Calculated properties

Compound	Symmetry	Case	Theory	Result
TiSn3S4Se4	C2/m	+1% biaxial strain in the (010) plane	r2SCAN meta-GGA	a 12.86 Å; lattice parameter b 7.436 Å; c lattice constant 7.585 Å; theoretical density 4.715 g/cm3; mean NN distance 2.565 Å; minimum first-shell coordination distance d_min of S 2.456 Å
Ru3NbTi2	P4/mmm	-	DFT (PBEsol)	ρλ along the c-axis 25.13 10⁻¹⁶ Ω m²
PtTiSiGe	Pmn21	+3% uniaxial strain along [100], other dimensions held	SCAN	calculated bandgap energy 0.00 eV
CoLuSi3	Cmmm	-	DFT (PBE)	E_form -0.64 eV per atom